r2SCAN+U run on Cu2As2O7 [C2/m, #12] finished: largest atomic moment = 0.74 μB, magnetisation = 0.00 T, lead of parallel spins over the best other order = -13 meV per magnetic atom